Simulation summary

Crystal  Space group  Case  measured  Functional  Remark  Electron band mass [m_e]
trigonal CuSbPCl  No. 156  -  -  PBE+D3(BJ)  doubtful  0.45
tetragonal Cs2CaH2Cl2  No. 123  -  -  r2SCAN+D3(BJ)  -  1.17
trigonal GaSbO4 (gallium antimonate)  No. 152  -  -  LDA  -  0.40
monoclinic ordered WSe0.25S1.75  No. 8  (100) biaxial strain, ε = -3%  -  PBE+D3(BJ)  doubtful  0.42
monoclinic ordered Ge1.5Si1.5N4  No. 6  (100) biaxial strain, ε∥ = -1.5%, ε⊥ = 0  -  LDA  -  0.48
hexagonal BeY2As2Te  No. 187  fixed BeLa2As2Te cell  -  PBEsol  -  0.65
cassiterite (tin(IV) oxide)  -  (001) biaxial strain, ε = +0.8%  unstrained SnO2 (P42/mnm): electron mass 0.3 m_e (density-of-states)  revTPSS  -  0.17
trigonal MgCdZnO3  No. 156  -  -  WC  -  0.19